Relaxed structures from a DFT study of CH3 adsorbed on Al-terminated Al3Ta(110) precovered with 8.6 Cl per nm²

They can include metastable forms and reference structures, such as a clean host or a free molecule. Learned potentials proposed many of the starting structures, and made any amorphous part.

A slab (Al66CCl12H3Ta18), relaxed in rev-vdW-DF2 with the first 48 atoms held:
100
Lattice="10.8783 0 0 -2.7196 12.8247 0 0 0 25" pbc="T T F"
Al 1.36 2.138 6
Al 4.079 2.138 6
Al 6.799 2.138 6
Al 9.518 2.138 6
Al -1.36 6.412 6
Al 1.36 6.412 6
Al 4.079 6.412 6
Al 6.799 6.412 6
Al -1.36 10.687 6
Al 1.36 10.687 6
Al 4.079 10.687 6
Al 6.799 10.687 6
Al 0 0 7.36
Ta 2.72 0 7.36
Al 5.439 0 7.36
Ta 8.159 0 7.36
Ta 0 4.275 7.36
Al 2.72 4.275 7.36
Ta 5.439 4.275 7.36
Al 8.159 4.275 7.36
Al 0 8.55 7.36
Ta 2.72 8.55 7.36
Al 5.439 8.55 7.36
Ta 8.159 8.55 7.36
Al 1.36 2.138 8.72
Al 4.079 2.138 8.72
Al 6.799 2.138 8.72
Al 9.518 2.138 8.72
Al -1.36 6.412 8.72
Al 1.36 6.412 8.72
Al 4.079 6.412 8.72
Al 6.799 6.412 8.72
Al -1.36 10.687 8.72
Al 1.36 10.687 8.72
Al 4.079 10.687 8.72
Al 6.799 10.687 8.72
Ta 0 0 10.079
Al 2.72 0 10.079
Ta 5.439 0 10.079
Al 8.159 0 10.079
Al 0 4.275 10.079
Ta 2.72 4.275 10.079
Al 5.439 4.275 10.079
Ta 8.159 4.275 10.079
Ta 0 8.55 10.079
Al 2.72 8.55 10.079
Ta 5.439 8.55 10.079
Al 8.159 8.55 10.079
Al 4.077 2.152 11.41
Al 6.788 2.153 11.374
Al -1.35 6.447 11.448
Al 1.361 6.413 11.424
Al 4.08 6.377 11.445
Al -1.351 10.671 11.418
Al 6.793 10.676 11.415
Al 6.792 6.412 11.472
Al 1.359 2.191 11.586
Al 9.518 2.188 11.583
Al 1.37 10.627 11.578
Al 4.058 10.643 11.564
Ta -0.001 4.399 12.71
Ta 2.732 8.414 12.706
Al 5.436 0.022 12.844
Ta 5.443 4.285 12.775
Ta 8.153 8.543 12.756
Ta -0.004 12.809 12.824
Ta 5.439 12.811 12.842
Al 2.694 4.313 12.898
Al 8.188 4.328 12.876
Al 0.025 8.547 12.901
Al 5.418 8.621 12.873
Al 8.151 12.812 12.857
Al 7.05 2.175 13.945
Al 3.833 2.173 14.05
Al -1.365 10.589 14.101
Al 6.809 10.61 14.104
Al 1.381 6.407 14.24
Al 9.5 6.414 14.273
Al 4.16 6.482 14.256
Al 6.764 6.509 14.297
Cl -0.041 2.935 14.905
Cl 2.724 9.805 14.907
Al 1.118 11.656 14.924
Al 4.299 11.664 14.941
Al 1.526 1.04 14.964
Al 9.281 1.032 15.064
Cl 5.538 3.231 15.345
C 5.498 7.163 15.912
Cl 8.07 5.478 15.967
Cl 2.859 5.594 15.985
Cl 0.002 7.117 16.036
H 4.642 7.844 16.063
H 6.364 7.813 16.13
Cl -0.29 10.492 16.296
Cl 5.726 10.556 16.347
Cl 2.803 2.127 16.431
Cl 0.066 0.106 16.474
Cl 2.69 12.49 16.473
Cl 8.163 1.87 16.745
H 5.459 6.374 16.675

A slab (Al66CCl12H3Ta18), relaxed in rev-vdW-DF2 with the first 48 atoms held:
100
Lattice="10.8783 0 0 -2.7196 12.8247 0 0 0 25" pbc="T T F"
Al 1.36 2.138 6
Al 4.079 2.138 6
Al 6.799 2.138 6
Al 9.518 2.138 6
Al -1.36 6.412 6
Al 1.36 6.412 6
Al 4.079 6.412 6
Al 6.799 6.412 6
Al -1.36 10.687 6
Al 1.36 10.687 6
Al 4.079 10.687 6
Al 6.799 10.687 6
Al 0 0 7.36
Ta 2.72 0 7.36
Al 5.439 0 7.36
Ta 8.159 0 7.36
Ta 0 4.275 7.36
Al 2.72 4.275 7.36
Ta 5.439 4.275 7.36
Al 8.159 4.275 7.36
Al 0 8.55 7.36
Ta 2.72 8.55 7.36
Al 5.439 8.55 7.36
Ta 8.159 8.55 7.36
Al 1.36 2.138 8.72
Al 4.079 2.138 8.72
Al 6.799 2.138 8.72
Al 9.518 2.138 8.72
Al -1.36 6.412 8.72
Al 1.36 6.412 8.72
Al 4.079 6.412 8.72
Al 6.799 6.412 8.72
Al -1.36 10.687 8.72
Al 1.36 10.687 8.72
Al 4.079 10.687 8.72
Al 6.799 10.687 8.72
Ta 0 0 10.079
Al 2.72 0 10.079
Ta 5.439 0 10.079
Al 8.159 0 10.079
Al 0 4.275 10.079
Ta 2.72 4.275 10.079
Al 5.439 4.275 10.079
Ta 8.159 4.275 10.079
Ta 0 8.55 10.079
Al 2.72 8.55 10.079
Ta 5.439 8.55 10.079
Al 8.159 8.55 10.079
Al 4.05 2.122 11.435
Al 6.783 2.137 11.392
Al 1.367 6.421 11.376
Al 4.098 6.375 11.425
Al 9.504 6.449 11.382
Al -1.342 10.691 11.422
Al 6.798 10.695 11.41
Al 1.359 2.186 11.59
Al 9.528 2.198 11.553
Al 6.788 6.403 11.57
Al 1.36 10.634 11.587
Al 4.089 10.647 11.563
Ta -0.022 4.42 12.701
Ta 2.749 8.447 12.702
Ta 8.166 0.041 12.788
Ta 5.386 4.194 12.769
Ta 8.148 8.587 12.804
Al 0.023 0.051 12.914
Al 8.145 4.266 12.863
Al 2.684 4.352 12.86
Al 0.021 8.532 12.904
Al 5.438 8.543 12.915
Ta -0.008 12.799 12.877
Al 2.694 12.793 12.875
Al 9.48 6.389 14.039
Al 3.917 2.208 14.118
Al 6.753 2.177 14.06
Al 1.313 6.439 14.076
Al 3.988 6.502 14.149
Al -1.313 10.604 14.082
Al 6.813 10.698 14.073
Al 9.278 1.333 14.86
Cl 0.012 3.081 14.869
Cl 2.822 9.89 14.882
Al 4.361 11.74 14.892
Cl 5.754 5.412 15.084
Al 1.801 1.075 15.227
Al 7.357 7.647 15.225
Al 1.023 11.747 15.201
H 2.909 3.833 15.765
C 2.997 2.763 15.997
Cl -0.22 9.842 16.012
Cl 2.527 6.303 16.094
Cl 7.777 2.571 16.165
Cl 9.072 6.288 16.284
Cl 5.888 10.802 16.276
Cl 10.641 0.558 16.53
Cl 2.996 12.56 16.498
H 3.913 2.594 16.593
H 2.19 2.604 16.745
Cl 6.286 7.848 17.074
Cl 0.006 12.773 17.088

A slab (Al66CCl12H3Ta18), relaxed in rev-vdW-DF2 with the first 48 atoms held:
100
Lattice="10.8783 0 0 -2.7196 12.8247 0 0 0 25" pbc="T T F"
Al 1.36 2.138 6
Al 4.079 2.138 6
Al 6.799 2.138 6
Al 9.518 2.138 6
Al -1.36 6.412 6
Al 1.36 6.412 6
Al 4.079 6.412 6
Al 6.799 6.412 6
Al -1.36 10.687 6
Al 1.36 10.687 6
Al 4.079 10.687 6
Al 6.799 10.687 6
Al 0 0 7.36
Ta 2.72 0 7.36
Al 5.439 0 7.36
Ta 8.159 0 7.36
Ta 0 4.275 7.36
Al 2.72 4.275 7.36
Ta 5.439 4.275 7.36
Al 8.159 4.275 7.36
Al 0 8.55 7.36
Ta 2.72 8.55 7.36
Al 5.439 8.55 7.36
Ta 8.159 8.55 7.36
Al 1.36 2.138 8.72
Al 4.079 2.138 8.72
Al 6.799 2.138 8.72
Al 9.518 2.138 8.72
Al -1.36 6.412 8.72
Al 1.36 6.412 8.72
Al 4.079 6.412 8.72
Al 6.799 6.412 8.72
Al -1.36 10.687 8.72
Al 1.36 10.687 8.72
Al 4.079 10.687 8.72
Al 6.799 10.687 8.72
Ta 0 0 10.079
Al 2.72 0 10.079
Ta 5.439 0 10.079
Al 8.159 0 10.079
Al 0 4.275 10.079
Ta 2.72 4.275 10.079
Al 5.439 4.275 10.079
Ta 8.159 4.275 10.079
Ta 0 8.55 10.079
Al 2.72 8.55 10.079
Ta 5.439 8.55 10.079
Al 8.159 8.55 10.079
Al 4.101 2.13 11.441
Al 6.793 2.144 11.443
Al -1.36 6.441 11.378
Al 1.352 6.431 11.399
Al 4.07 6.398 11.394
Al 6.778 6.406 11.428
Al -1.346 10.67 11.398
Al 6.794 10.687 11.415
Al 1.387 2.18 11.595
Al 9.515 2.191 11.572
Al 1.368 10.629 11.571
Al 4.08 10.636 11.606
Ta -0.01 4.403 12.683
Ta 2.706 8.433 12.726
Ta 8.14 8.53 12.693
Ta 5.413 4.309 12.785
Al 0.043 0.018 12.886
Ta 8.2 0.001 12.867
Al 2.673 4.434 12.856
Al 8.153 4.39 12.9
Al 0.007 8.491 12.88
Al 5.42 8.501 12.908
Ta 0.011 12.754 12.865
Al 2.739 12.774 12.969
Al 3.585 2.243 14.027
Al -1.442 10.533 14.033
Al 7.092 2.168 14.081
Al 4.091 6.449 14.132
Al 9.478 6.461 14.09
Al 6.776 10.579 14.062
Al 6.807 6.487 14.24
Al 1.352 6.429 14.266
Cl -0.073 3.082 14.795
Al 9.485 1.213 14.922
Al 1.038 11.316 14.891
Cl 2.788 9.854 15.044
Al 4.563 11.851 15.231
Cl 5.379 3.164 15.256
Al 1.945 0.598 15.373
Cl -0.473 9.814 15.986
Cl 3.074 6.082 16.119
Cl -0.255 6.515 16.078
Cl 5.994 10.086 16.137
Cl 2.544 2.624 16.218
Cl 8.175 2.439 16.314
Cl 6.841 6.327 16.409
Cl 0.02 0.237 16.578
Cl 0.816 12.489 16.875
C 4.029 12.4 17.044
H 6.131 0.478 17.12
H 3.518 11.571 17.558
H 4.966 12.59 17.594

A slab (Al66CCl12H3Ta18), relaxed in rev-vdW-DF2 with the first 48 atoms held:
100
Lattice="10.8783 0 0 -2.7196 12.8247 0 0 0 25" pbc="T T F"
Al 1.36 2.138 6
Al 4.079 2.138 6
Al 6.799 2.138 6
Al 9.518 2.138 6
Al -1.36 6.412 6
Al 1.36 6.412 6
Al 4.079 6.412 6
Al 6.799 6.412 6
Al -1.36 10.687 6
Al 1.36 10.687 6
Al 4.079 10.687 6
Al 6.799 10.687 6
Al 0 0 7.36
Ta 2.72 0 7.36
Al 5.439 0 7.36
Ta 8.159 0 7.36
Ta 0 4.275 7.36
Al 2.72 4.275 7.36
Ta 5.439 4.275 7.36
Al 8.159 4.275 7.36
Al 0 8.55 7.36
Ta 2.72 8.55 7.36
Al 5.439 8.55 7.36
Ta 8.159 8.55 7.36
Al 1.36 2.138 8.72
Al 4.079 2.138 8.72
Al 6.799 2.138 8.72
Al 9.518 2.138 8.72
Al -1.36 6.412 8.72
Al 1.36 6.412 8.72
Al 4.079 6.412 8.72
Al 6.799 6.412 8.72
Al -1.36 10.687 8.72
Al 1.36 10.687 8.72
Al 4.079 10.687 8.72
Al 6.799 10.687 8.72
Ta 0 0 10.079
Al 2.72 0 10.079
Ta 5.439 0 10.079
Al 8.159 0 10.079
Al 0 4.275 10.079
Ta 2.72 4.275 10.079
Al 5.439 4.275 10.079
Ta 8.159 4.275 10.079
Ta 0 8.55 10.079
Al 2.72 8.55 10.079
Ta 5.439 8.55 10.079
Al 8.159 8.55 10.079
Al 4.055 2.125 11.437
Al 6.781 2.132 11.394
Al -1.365 6.449 11.377
Al 1.366 6.42 11.404
Al 4.093 6.38 11.417
Al -1.343 10.701 11.413
Al 6.791 10.695 11.405
Al 1.368 2.188 11.581
Al 9.52 2.196 11.559
Al 6.793 6.404 11.551
Al 1.356 10.636 11.587
Al 4.078 10.642 11.563
Ta -0.023 4.411 12.7
Ta 2.731 8.441 12.706
Ta 8.158 0.02 12.805
Ta 5.392 4.209 12.773
Ta 8.161 8.592 12.756
Al 0.024 0.063 12.919
Al 8.154 4.239 12.874
Al 2.676 4.366 12.882
Al 0.026 8.521 12.88
Al 5.426 8.541 12.875
Ta -0.008 12.812 12.871
Al 2.691 12.788 12.888
Al 9.439 6.392 14.042
Al 3.925 2.226 14.111
Al 6.746 2.17 14.064
Al 4.019 6.483 14.117
Al -1.295 10.605 14.069
Al 6.839 10.693 14.066
Al 1.281 6.434 14.231
Al 9.241 1.264 14.897
Cl -0.004 3.023 14.859
Cl 2.776 9.858 14.869
Al 4.346 11.645 14.883
Al 7.195 7.642 14.999
Cl 5.905 5.469 15.072
Al 1.777 1.135 15.193
Al 0.997 11.81 15.221
H 2.847 3.886 15.704
C 2.958 2.826 15.961
Cl -0.26 9.955 16.042
Cl 2.884 6.335 16.118
Cl -0.401 6.537 16.084
Cl 7.764 2.562 16.174
Cl 5.822 10.506 16.224
Cl 10.578 0.46 16.534
H 3.887 2.69 16.546
Cl 3.011 12.488 16.517
H 2.171 2.664 16.727
Cl 2.729 0.066 17.086
Cl 7.215 7.681 17.124

A slab (Al66CCl12H3Ta18), relaxed in rev-vdW-DF2 with the first 48 atoms held:
100
Lattice="10.8783 0 0 -2.7196 12.8247 0 0 0 25" pbc="T T F"
Al 1.36 2.138 6
Al 4.079 2.138 6
Al 6.799 2.138 6
Al 9.518 2.138 6
Al -1.36 6.412 6
Al 1.36 6.412 6
Al 4.079 6.412 6
Al 6.799 6.412 6
Al -1.36 10.687 6
Al 1.36 10.687 6
Al 4.079 10.687 6
Al 6.799 10.687 6
Al 0 0 7.36
Ta 2.72 0 7.36
Al 5.439 0 7.36
Ta 8.159 0 7.36
Ta 0 4.275 7.36
Al 2.72 4.275 7.36
Ta 5.439 4.275 7.36
Al 8.159 4.275 7.36
Al 0 8.55 7.36
Ta 2.72 8.55 7.36
Al 5.439 8.55 7.36
Ta 8.159 8.55 7.36
Al 1.36 2.138 8.72
Al 4.079 2.138 8.72
Al 6.799 2.138 8.72
Al 9.518 2.138 8.72
Al -1.36 6.412 8.72
Al 1.36 6.412 8.72
Al 4.079 6.412 8.72
Al 6.799 6.412 8.72
Al -1.36 10.687 8.72
Al 1.36 10.687 8.72
Al 4.079 10.687 8.72
Al 6.799 10.687 8.72
Ta 0 0 10.079
Al 2.72 0 10.079
Ta 5.439 0 10.079
Al 8.159 0 10.079
Al 0 4.275 10.079
Ta 2.72 4.275 10.079
Al 5.439 4.275 10.079
Ta 8.159 4.275 10.079
Ta 0 8.55 10.079
Al 2.72 8.55 10.079
Ta 5.439 8.55 10.079
Al 8.159 8.55 10.079
Al 4.079 2.156 11.415
Al 6.787 2.156 11.378
Al 1.356 6.409 11.432
Al 4.077 6.38 11.436
Al -1.352 10.674 11.414
Al 6.791 10.674 11.42
Al -1.347 6.444 11.46
Al 6.795 6.415 11.458
Al 1.362 2.183 11.576
Al 9.515 2.181 11.575
Al 1.375 10.633 11.568
Al 4.064 10.637 11.573
Ta 0 4.367 12.686
Ta 2.721 8.413 12.706
Al 5.44 0.022 12.846
Ta 5.443 4.315 12.802
Ta 8.16 8.543 12.756
Ta 0 12.808 12.825
Ta 5.438 12.81 12.844
Al 2.682 4.311 12.902
Al 8.201 4.327 12.878
Al 0.024 8.582 12.887
Al 5.418 8.584 12.886
Al 8.15 12.812 12.859
Al 7.057 2.178 13.95
Al 3.839 2.176 14.059
Al -1.366 10.6 14.096
Al 6.808 10.597 14.111
Al 1.293 6.414 14.244
Al -1.299 6.412 14.282
Al 4.067 6.47 14.25
Al 6.851 6.504 14.285
Cl -0.037 2.931 14.89
Cl 2.726 9.804 14.906
Al 1.129 11.652 14.919
Al 4.309 11.665 14.948
Al 1.53 1.04 14.961
Al 9.283 1.02 15.068
Cl 5.551 3.233 15.353
C -0.037 7.088 15.904
Cl 8.202 5.467 15.968
Cl 2.67 5.593 15.987
Cl 5.46 7.179 16.037
H -0.905 7.733 16.122
H 0.816 7.769 16.068
Cl -0.274 10.501 16.317
Cl 5.743 10.541 16.326
Cl 2.811 2.13 16.427
Cl 0.077 0.106 16.478
Cl 2.698 12.487 16.476
H -0.001 6.287 16.656
Cl 8.175 1.859 16.755

A slab (Al66Cl12Ta18), relaxed in rev-vdW-DF2 with the first 48 atoms held:
96
Lattice="10.8783 0 0 -2.7196 12.8247 0 0 0 25" pbc="T T F"
Al 1.36 2.138 6
Al 4.079 2.138 6
Al 6.799 2.138 6
Al 9.518 2.138 6
Al -1.36 6.412 6
Al 1.36 6.412 6
Al 4.079 6.412 6
Al 6.799 6.412 6
Al -1.36 10.687 6
Al 1.36 10.687 6
Al 4.079 10.687 6
Al 6.799 10.687 6
Al 0 0 7.36
Ta 2.72 0 7.36
Al 5.439 0 7.36
Ta 8.159 0 7.36
Ta 0 4.275 7.36
Al 2.72 4.275 7.36
Ta 5.439 4.275 7.36
Al 8.159 4.275 7.36
Al 0 8.55 7.36
Ta 2.72 8.55 7.36
Al 5.439 8.55 7.36
Ta 8.159 8.55 7.36
Al 1.36 2.138 8.72
Al 4.079 2.138 8.72
Al 6.799 2.138 8.72
Al 9.518 2.138 8.72
Al -1.36 6.412 8.72
Al 1.36 6.412 8.72
Al 4.079 6.412 8.72
Al 6.799 6.412 8.72
Al -1.36 10.687 8.72
Al 1.36 10.687 8.72
Al 4.079 10.687 8.72
Al 6.799 10.687 8.72
Ta 0 0 10.079
Al 2.72 0 10.079
Ta 5.439 0 10.079
Al 8.159 0 10.079
Al 0 4.275 10.079
Ta 2.72 4.275 10.079
Al 5.439 4.275 10.079
Ta 8.159 4.275 10.079
Ta 0 8.55 10.079
Al 2.72 8.55 10.079
Ta 5.439 8.55 10.079
Al 8.159 8.55 10.079
Al 4.058 2.14 11.402
Al 6.791 2.141 11.387
Al 1.369 6.413 11.386
Al 4.094 6.367 11.437
Al -1.367 6.452 11.392
Al -1.346 10.687 11.411
Al 6.79 10.684 11.409
Al 1.346 2.193 11.561
Al 9.524 2.195 11.557
Al 6.794 6.407 11.572
Al 1.367 10.631 11.572
Al 4.082 10.637 11.568
Ta -0.02 4.412 12.704
Ta 2.739 8.434 12.712
Ta 2.713 0.009 12.823
Al 5.429 0 12.83
Ta 8.156 0.026 12.801
Ta 5.41 4.198 12.775
Ta 8.151 8.595 12.824
Al -0.001 0 12.858
Al 2.693 4.285 12.895
Al 8.161 4.255 12.869
Al 0.016 8.573 12.941
Al 5.431 8.552 12.929
Al 9.487 6.384 14.05
Al 4.065 2.176 14.074
Al 6.821 2.179 14.063
Al 1.314 6.414 14.078
Al -1.369 10.652 14.096
Al 6.763 10.703 14.091
Al 3.983 6.482 14.162
Al 1.607 1.183 14.92
Al 9.296 1.208 14.896
Cl 0.004 3.043 14.892
Cl 2.749 9.861 14.911
Al 1.11 11.669 14.914
Al 4.284 11.783 14.916
Cl 5.796 5.439 15.082
Al 7.334 7.634 15.218
Cl 2.564 6.114 16.063
Cl 3.041 2.396 16.26
Cl 7.835 2.387 16.258
Cl 9.041 6.293 16.297
Cl -0.324 10.472 16.281
Cl 5.747 10.944 16.387
Cl 0.036 0.413 16.49
Cl 2.647 12.559 16.469
Cl 6.265 7.945 17.049
